Computed values

crystal & space group & method & ΔE$_{f}$ [eV atom⁻¹] \\
\hline
tetragonal Mg1 S2 Zn1 & I$\bar{4}$2d, no. 122 & r2SCAN & -1.31 \\